Computed values

compound & space group & system & theory & remark & result \\
\hline
monoclinic ZrO2 & P21/c & Mg on Zr's site next to Mg on Zr's site & HSE & the host may rearrange around Mg_Zr–Mg_Zr(-1) & binding energy of the complex ((Mg_{Zr}–Mg_{Zr})′ formed from Mg_{Zr}′ + Mg_{Zr}×, energy released on pairing) 1.23 eV \\
HfO₂ & Pca2₁, orthorhombic & tantalum-for-hafnium substitution next to a zirconium-for-hafnium substitution & HSE & some electrons of Ta_Hf–Zr_Hf(-4) may be the host's own; some electrons of Ta_Hf(-4) may be the host's own & binding energy of the complex ((Ta_{Hf}–Zr_{Hf})′′′′ formed from Ta_{Hf}′′′′ + Zr_{Hf}×, energy released on pairing) 0.20 eV \\
α-Al2O3 & R-3c & Mg on Al's site next to N on O's site & r²SCAN & - & binding energy of the complex ((Mg_{Al}–N_{O})••• formed from Mg_{Al}× + N_{O}•••, energy released on pairing) 1.67 eV; binding energy of the complex ((Mg_{Al}–N_{O})•• formed from Mg_{Al}′ + N_{O}•••, energy released on pairing) 1.74 eV; binding energy of the complex ((Mg_{Al}–N_{O})• formed from Mg_{Al}′ + N_{O}••, energy released on pairing) 1.16 eV; binding energy of the complex ((Mg_{Al}–N_{O})× formed from Mg_{Al}′ + N_{O}•, energy released on pairing) 0.69 eV; binding energy of the complex ((Mg_{Al}–N_{O})′ formed from Mg_{Al}′ + N_{O}×, energy released on pairing) 0.01 eV \\
HfZrO4 & Pc & Al on Zr's site next to Y on Zr's site, an ordered alloy & HSE & - & binding energy of the complex ((Al_{Zr}–Y_{Zr})× formed from Al_{Zr}× + Y_{Zr}×, energy released on pairing) 1.28 eV; binding energy of the complex ((Al_{Zr}–Y_{Zr})′′ formed from Al_{Zr}′ + Y_{Zr}′, energy released on pairing) -0.04 eV \\
wurtzite GaN & P63mc & Al on Ga's site next to C on N's site & r²SCAN & - & binding energy of the complex ((Al_{Ga}–C_{N})× formed from Al_{Ga}× + C_{N}×, energy released on pairing) -0.25 eV; binding energy of the complex ((Al_{Ga}–C_{N})′ formed from Al_{Ga}× + C_{N}′, energy released on pairing) -0.27 eV \\
beta-Ga2O3 & C2/m & Ge on Ga's site next to Hf on Ga's site & HSE & - & binding energy of the complex ((Ge_{Ga}–Hf_{Ga})•• formed from Ge_{Ga}• + Hf_{Ga}•, energy released on pairing) -0.32 eV \\
InGaZnO4 & P2/m & Hf on In's site next to Sn on Ga's site, an ordered alloy & PBE0 & Hf_In–Sn_Ga(+2) can rearrange into a lower defect & binding energy of the complex ((Hf_{In}–Sn_{Ga})•• formed from Hf_{In}• + Sn_{Ga}•, energy released on pairing) -0.10 eV \\
GaP & - & nitrogen-for-phosphorus substitution next to a zinc-for-gallium substitution & HSE & - & binding energy of the complex (p-type limit, EF = Ev, energy released on pairing) 0.20 eV; binding energy of the complex (EF = Ev + Eg/2, energy released on pairing) 0.20 eV; binding energy of the complex (n-type limit, EF = Ec, energy released on pairing) 0.20 eV; binding energy of the complex (neutral pair from neutral constituents, energy released on pairing) 0.20 eV \\
hexagonal La₂O₃ & P-3m1, trigonal & fluorine-for-oxygen substitution next to a lanthanum-site vacancy & PBE0 & the host may rearrange around F_O–v_La(0); F_O–v_La can rearrange into a lower defect; the host may rearrange around v_La(-1) & binding energy of the complex ((F_{O}–V_{La})× formed from F_{O}• + V_{La}′, energy released on pairing) 0.42 eV \\
α-quartz SiO₂ & P3₂21, trigonal & aluminum-for-silicon substitution next to a sodium interstitial defect & HSE & - & binding energy of the complex ((Al_{Si}–Naᵢ)• formed from Al_{Si}× + Naᵢ•, energy released on pairing) 0.35 eV; binding energy of the complex ((Al_{Si}–Naᵢ)× formed from Al_{Si}′ + Naᵢ•, energy released on pairing) 1.22 eV \\
cubic Y₂O₃ & - & calcium-for-yttrium substitution next to a germanium-for-yttrium substitution & HSE & some electrons of Ca_Y–Ge_Y(-4) may be the host's own; some electrons of Ge_Y(-3) may be the host's own & binding energy of the complex ((Ca_{Y}–Ge_{Y})′′′′ formed from Ca_{Y}′ + Ge_{Y}′′′, energy released on pairing) -0.64 eV \\
sinoite (Si₂N₂O) & - & boron-for-silicon substitution next to a nitrogen-site vacancy & HSE & B_Si–v_N can rearrange into a lower defect; v_N can rearrange into a lower defect & binding energy of the complex ((B_{Si}–V_{N})× formed from B_{Si}′ + V_{N}•, energy released on pairing) 3.10 eV; binding energy of the complex ((B_{Si}–V_{N})′′ formed from B_{Si}′ + V_{N}′, energy released on pairing) -0.95 eV \\